ZrBaTe$_3$ in Pnma by r²SCAN => theoretical density 5.78 g/cm^3, signed distance to the hull of all other phases (positive above) 46 meV atom⁻¹, energy of cohesion 4.35 eV per atom
lead(IV) bromide in C2/m by r²SCAN => theoretical density 4.60 g/cm^3, energy of cohesion 2.23 eV per atom
BiSrLi in P6$_3$/mmc by r²SCAN => theoretical density 5.67 g/cm^3, signed distance to the hull of all other phases (positive above) 9 meV atom⁻¹, energy of cohesion 2.88 eV per atom
RhSbTe in P213 by optB86b-vdW => theoretical density 8.74 g/cm^3, signed distance to the hull of all other phases (positive above) -62 meV atom⁻¹; vs experiment: RhSbTe (pyrite type): density 8.96 g/cm³ (298 K, X-ray density)
SnRh in P2$_1$/c by r²SCAN => theoretical density 10.74 g/cm^3, signed distance to the hull of all other phases (positive above) 46 meV atom⁻¹, energy of cohesion 4.79 eV per atom, N(E$_F$) 0.22 per eV per atom
Zn4B6O13 in I-43m by r2SCAN+rVV10 => theoretical density 4.30 g/cm^3, signed distance to the hull of all other phases (positive above) -50 meV atom⁻¹, energy of cohesion 5.90 eV per atom
Na3ScF6 in P21/c by r²SCAN => theoretical density 2.94 g/cm^3, energy of cohesion 4.77 eV per atom; vs experiment: density 2.87 g/cm³ (β, X-ray density, X-ray diffraction)
BiThO$_6$I in P2$_1$/c by r2SCAN+D4 => theoretical density 8.31 g/cm^3, signed distance to the hull of all other phases (positive above) 14 meV atom⁻¹
Cd$_2$Sr$_3$ in P4/mbm by r²SCAN => theoretical density 4.20 g/cm^3, signed distance to the hull of all other phases (positive above) 10 meV atom⁻¹, energy of cohesion 1.78 eV per atom, N(E$_F$) 0.89 per eV per atom
MoLi$_4$B$_4$ in P-3m1 by r²SCAN => theoretical density 2.44 g/cm^3, signed distance to the hull of all other phases (positive above) 34 meV atom⁻¹, energy of cohesion 4.33 eV per atom, N(E$_F$) 0.30 per eV per atom
CrTlGeS$_4$ in P2/m by r²SCAN => theoretical density 4.66 g/cm^3, signed distance to the hull of all other phases (positive above) 58 meV atom⁻¹, energy of cohesion 3.67 eV per atom
KAs$_4$O$_6$Br in P6/mmm by vdW-DF-cx => theoretical density 3.99 g/cm^3, signed distance to the hull of all other phases (positive above) -39 meV atom⁻¹
lithium hexafluoroaurate in R-3 by r²SCAN => theoretical density 5.44 g/cm^3, signed distance to the hull of all other phases (positive above) -121 meV atom⁻¹, energy of cohesion 2.92 eV per atom
SnZr$_2$ in P4/nmm by GGA-PBE => theoretical density 7.21 g/cm^3, signed distance to the hull of all other phases (positive above) 43 meV atom⁻¹, energy of cohesion 5.65 eV per atom, N(E$_F$) 0.72 per eV per atom
In$_3$Pt$_2$Pd in Cmmm by r2SCAN+rVV10 => theoretical density 11.54 g/cm^3, signed distance to the hull of all other phases (positive above) 21 meV atom⁻¹, energy of cohesion 4.68 eV per atom, N(E$_F$) 0.29 per eV per atom
IrKCs$_2$Br$_6$ in Fm-3m by r²SCAN => theoretical density 4.60 g/cm^3, signed distance to the hull of all other phases (positive above) 19 meV atom⁻¹, energy of cohesion 3.12 eV per atom
iron(III) oxide in Pna2$_1$ by r2SCAN+U => theoretical density 4.97 g/cm^3, signed distance to the hull of all other phases (positive above) 34 meV atom⁻¹; vs experiment: Fe2O3 (hematite, R-3c): density 5.2 g/cm³ (298 K)
TiNb2MoN4 in P-6m2 by r²SCAN => theoretical density 7.71 g/cm^3, energy of cohesion 6.48 eV per atom, N(E$_F$) 0.22 per eV per atom
Li2In3 in I41/amd by r²SCAN => theoretical density 5.20 g/cm^3, energy of cohesion 2.38 eV per atom, N(E$_F$) 0.277 per eV per atom
PtSbSe in P2$_1$2$_1$2$_1$ by r²SCAN => theoretical density 9.75 g/cm^3, signed distance to the hull of all other phases (positive above) 91 meV atom⁻¹, energy of cohesion 3.99 eV per atom, N(E$_F$) 0.40 per eV per atom
lithium hafnium chloride in R-3 by r2SCAN+D4 => theoretical density 3.29 g/cm^3, signed distance to the hull of all other phases (positive above) -31 meV atom⁻¹
PtKRbTe$_2$ in Imm2 by r2SCAN+rVV10 => theoretical density 5.75 g/cm^3, signed distance to the hull of all other phases (positive above) 4 meV atom⁻¹, energy of cohesion 3.49 eV per atom
NaKB$_{10}$C$_2$ in I4mm by r²SCAN => theoretical density 2.35 g/cm^3, signed distance to the hull of all other phases (positive above) 7 meV atom⁻¹, energy of cohesion 5.84 eV per atom
gold(III) phosphate in Ibam by vdW-DF3-opt2 => theoretical density 6.46 g/cm^3, signed distance to the hull of all other phases (positive above) 28 meV atom⁻¹
InRh$_2$Sc in Fm-3m by r²SCAN => theoretical density 9.30 g/cm^3, energy of cohesion 5.25 eV per atom, N(E$_F$) 0.162 per eV per atom
AlRuNaH$_6$ in F-43m by r²SCAN => theoretical density 3.79 g/cm^3, energy of cohesion 2.93 eV per atom
ScAuGeTe$_3$ in R3m by r2SCAN+rVV10 => theoretical density 6.97 g/cm^3, signed distance to the hull of all other phases (positive above) 117 meV atom⁻¹, energy of cohesion 3.79 eV per atom
LiZr5Sb3 in P63/mcm by r²SCAN => theoretical density 7.28 g/cm^3, signed distance to the hull of all other phases (positive above) 96 meV atom⁻¹, energy of cohesion 4.85 eV per atom, N(E$_F$) 0.62 per eV per atom
Ni$_4$YbSi in Cmmm by r²SCAN => theoretical density 9.17 g/cm^3, signed distance to the hull of all other phases (positive above) -44 meV atom⁻¹, energy of cohesion 4.73 eV per atom, N(E$_F$) 1.30 per eV per atom
Ti$_2$LiH$_5$ in P3m1 by GGA-PBE => theoretical density 2.78 g/cm^3, signed distance to the hull of all other phases (positive above) 73 meV atom⁻¹, energy of cohesion 3.34 eV per atom, N(E$_F$) 0.27 per eV per atom
MoLiO$_3$ in Pnma by r²SCAN => theoretical density 4.90 g/cm^3, energy of cohesion 5.33 eV per atom, N(E$_F$) 0.285 per eV per atom
Ti$_2$H in Pn-3m by r²SCAN => theoretical density 4.24 g/cm^3, signed distance to the hull of all other phases (positive above) 45 meV atom⁻¹, N(E$_F$) 0.72 per eV per atom